First-principles data

r2SCAN ΔSCF run on monoclinic gallium(III) oxide, Ga interstitial (Gaᵢ), charge +3, on the Ga site with 6 O at 1.94 to 2.08 Å, atom: Ga with 4 O at 1.78 to 1.99 Å, part of the defect (remark: such values missed their lab check, which had only other elements) finished: Ga 2p binding energy minus its site-averaged value in the defect-free lattice = 1.97 eV, Ga 2p initial-state CLS vs. site-averaged Ga in the defect-free host = 2.13 eV, screening contribution to the Ga 2p binding-energy shift vs. the gallium site average in the pristine crystal = -0.16 eV
HSE06 ΔSCF on r2SCAN geometries run on amorphous InGaZnO₄ (a-InGaZnO₄), Ga atom (neighbours O at 1.81, 1.83 and 1.86 Å; H at 1.63 Å; nearest metal Zn at 2.69 Å; 1.63 Å from the defect) at an O vacancy holding one H (charge +1; as H on metal; the missing O was bonded to 1 In, 1 Ga and 1 Zn; nearest metals Zn at 2.0 Å, Ga at 2.0 Å, In at 2.5 Å, Ga at 2.7 Å and Ga at 3.1 Å) (remark: not checked against measurements; a learned potential made the glass; without the cell's charged background, about 0.2 eV higher per unit of positive charge) finished: Ga 2p chemical shift in binding energy, referenced to the average of all Ga sites in the defect-free film = 0.10 eV
HSE06 ΔSCF on r2SCAN geometries run on gallium nitride, Al-for-Ga substitution (Al_Ga), charge 0, atom: Ga with 4 N at 1.95 Å, 3.2 Å from the defect (remark: such values missed their lab check, which had only other elements) finished: E_B(Ga 2p) − E_B(Ga 2p, perfect crystal) = 0.02 eV
HSE06 ΔSCF on r2SCAN geometries run on amorphous In-Ga-Zn oxide (In:Ga:Zn = 1:3:6), Ga atom (with a share of the trapped electrons; neighbours O at 1.87, 1.91 and 1.96 Å; nearest metal In at 2.73 Å; 4.15 Å from the defect) at interstitial H (charge -1; as a hydroxyl; nearest metals Ga at 2.4 Å, Zn at 2.6 Å, In at 2.7 Å, In at 2.7 Å and Zn at 3.0 Å) (remark: not checked against measurements; a learned potential made the glass; metals trap two of the electrons, and in HSE06 such forms are almost never as stable as charge +1; without the cell's charged background, about 0.2 eV higher per unit of positive charge) finished: Ga 2p chemical shift in binding energy, referenced to the average of all Ga sites in the defect-free film = -0.33 eV
LAK ΔSCF on r2SCAN geometries run on amorphous In-Ga-Zn oxide (In:Ga:Zn = 1:1:2), Ga atom (with a share of the trapped electrons; neighbours O at 1.87, 1.90 and 1.93 Å; nearest metal Zn at 2.53 Å; 1.55 Å from the defect) at an O vacancy (charge 0; the missing O was bonded to 1 Ga and 2 Zn; nearest metals Ga at 1.5 Å, Zn at 1.6 Å, Zn at 1.7 Å, Zn at 3.2 Å and Ga at 3.3 Å) (remark: not checked against measurements; a learned potential made the glass) finished: Ga 2p chemical shift in binding energy, referenced to the average of all Ga sites in the defect-free film = -0.43 eV
LAK ΔSCF on r2SCAN geometries run on amorphous Ga-Zn oxide (Ga:Zn = 2:1), Ga atom (with a share of the trapped electrons; neighbours O at 1.87, 1.87 and 1.98 Å; nearest metal Ga at 2.60 Å; 1.51 Å from the defect) at an O vacancy (charge 0; the missing O was bonded to 2 Ga and 1 Zn; nearest metals Ga at 1.5 Å, Ga at 1.7 Å, Zn at 2.2 Å, Ga at 3.2 Å and Ga at 3.3 Å) (remark: not checked against measurements; a learned potential made the glass) finished: Ga 2p chemical shift in binding energy, referenced to the average of all Ga sites in the defect-free film = -0.35 eV
r2SCAN ΔSCF run on amorphous GaZnO_x (Ga/Zn = 1/2), Ga atom (neighbours O at 1.80, 1.85, 1.85 and 1.87 Å; nearest metal Ga at 2.93 Å; 3.14 Å from the defect) at interstitial H (charge +1; as a hydroxyl; nearest metals Zn at 2.3 Å, Ga at 2.4 Å, Ga at 2.8 Å, Zn at 3.0 Å and Zn at 3.1 Å) (remark: not checked against measurements; a learned potential made the glass; includes a lasting rearrangement of the glass; without the cell's charged background, about 0.2 eV higher per unit of positive charge) finished: Ga 2p chemical shift in binding energy, referenced to the average of all Ga sites in the defect-free film = -0.04 eV
r2SCAN ΔSCF run on amorphous In-Ga oxide (In:Ga = 1:2), Ga atom (with a share of the trapped electrons; neighbours O at 1.88, 1.97, 1.98 and 1.99 Å; nearest metal Ga at 2.72 Å; 1.74 Å from the defect) at an O vacancy (charge 0; the missing O was bonded to 1 In and 2 Ga; nearest metals Ga at 1.6 Å, Ga at 1.7 Å, In at 2.2 Å, In at 3.3 Å and Ga at 3.5 Å) (remark: not checked against measurements; a learned potential made the glass) finished: Ga 2p chemical shift in binding energy, referenced to the average of all Ga sites in the defect-free film = -0.21 eV
LAK ΔSCF on r2SCAN geometries run on amorphous In-Ga oxide (In:Ga = 3:1), Ga atom (with a share of the trapped electrons; neighbours O at 1.85, 1.87 and 1.97 Å; nearest metal Ga at 2.97 Å; 1.62 Å from the defect) at an O vacancy (charge 0; the missing O was bonded to 2 In and 1 Ga; nearest metals Ga at 1.6 Å, In at 2.0 Å, In at 2.2 Å, Ga at 3.0 Å and In at 3.5 Å) (remark: not checked against measurements; a learned potential made the glass) finished: Ga 2p chemical shift in binding energy, referenced to the average of all Ga sites in the defect-free film = -0.63 eV
HSE06 ΔSCF on r2SCAN geometries run on amorphous GaZnO_x (Ga/Zn = 5/1), Ga atom (neighbours O at 1.84, 1.84 and 1.85 Å; H at 1.57 Å; nearest metal Ga at 3.08 Å; 1.57 Å from the defect) at interstitial H (charge -1; as H on metal; nearest metals Ga at 1.6 Å, Ga at 2.1 Å, Ga at 3.0 Å, Ga at 3.1 Å and Zn at 3.3 Å) (remark: not checked against measurements; a learned potential made the glass; usually not the lowest form at this charge; includes a lasting rearrangement of the glass; without the cell's charged background, about 0.2 eV higher per unit of positive charge) finished: Ga 2p chemical shift in binding energy, referenced to the average of all Ga sites in the defect-free film = 0.17 eV
r2SCAN ΔSCF run on amorphous In-Ga-Zn oxide (In:Ga:Zn = 1:3:2), Ga atom (neighbours O at 1.81, 1.83, 1.89 and 1.91 Å; nearest metal In at 3.03 Å), defect-free, quenched sample 4 (remark: not checked against measurements; a learned potential made the glass) finished: Ga 2p chemical shift in binding energy, referenced to the average of all Ga sites in the defect-free film = -0.04 eV
r2SCAN ΔSCF on HSE06 geometries run on Al₀.₂₅Ga₀.₇₅N/GaN(0001) with the Al₀.₂₅Ga₀.₇₅N coherently strained to the substrate, Ga atom (bonded to 4 N at 1.94 to 1.96 Å; 3.4 Å from the defect's centre; 1.6 Å into the Al0.25Ga0.75N from the interface at the Ga face (0001) of GaN) at interstitial H (charge +1; 2.7 Å into the Al0.25Ga0.75N from the interface at the Ga face (0001) of GaN) in a stack (remark: atoms' shifts narrowly missed their lab check; one small model of the interface; the alloy is an ordered stand-in; includes this model's interface dipole) finished: E_B(Ga 2p) − ⟨E_B⟩(Ga 2p inside defect-free GaN) = 0.42 eV